Computed values

Formula; Case; Method; Remark; W 4f7/2 core-level binding energy (CLBE, Fermi-level reference, aligned to one measured peak) [eV]; Binding energy offset of the tungsten 4f7/2 photoemission peak from the substrate's own peak [eV]
bare W(110); "surface W atom (bonded to 10 W, and to 2 C and Ru of the adsorbate; level with the adsorbate-free surface's top heavy atom) beside intact adsorbed (2,4-dimethylpentadienyl)(ethylcyclopentadienyl)ruthenium, coverage 0.88 per nm²"; RPBE ΔSCF on r²SCAN+rVV10 geometries; "its lab check passed, but had no case like this; partly dissociated, with a bond stretched by over 18%"; 31.28; -0.11